Calculated properties

K2MgSi4O10 [P-1] by r²SCAN shifted to the HSE06 gap -> photon energy at which the direct absorption coefficient reaches 1 μm⁻¹ 6.68 eV, computed onset energy in excess of the band gap E_g 0.52 eV, photon energy at which the direct absorption coefficient reaches 10 μm⁻¹ 8.36 eV, direct absorption coefficient at 589 nm 0.00 per μm, ideal solar conversion efficiency of a 0.5 micron thick PV cell without phonon-assisted absorption 0.0 %